DFT results

Task: estimate the DFT-r2SCAN result for Al₃CuSc₂YGe₂ (space group Amm2, orthorhombic).
Answer: unscreened Drude plasma energy 3.46 eV, minimum unscreened ħω_p over polarizations 2.87 eV, lowest volume plasmon energy E_p 15.69 eV, solar-weighted absorptance of an optically thick sample 45 %, visible light transmittance of a 10 nm film 20 % and hyperbolic window width 0.00 eV

Q: What does DFT-r2SCAN give for ZnAgMg (space group P6̄m2, hexagonal)?
A: The wavelength of the reflectance dip is 610 nm and the reflectance R(λ_dip) is 65 %.

Q: What does DFT-r2SCAN give for PdCu4Ag (space group F-43m)?
A: The plasma frequency ω_p is 6.17 eV, the v_F,rms is 6.43 ×10⁵ m/s and the ρλ is 9.95 ×10⁻¹⁶ Ω m².

Q: What does r2SCAN+U+rVV10 give for Mo₃CsBr₃Cl₄ (space group P3̄1c, trigonal)?
A: The 3p orbital population per Cl atom (occupied states) is 5.2 and the DOS-weighted average of E − E_VBM over occupied Cl 3p states is -4.08 eV.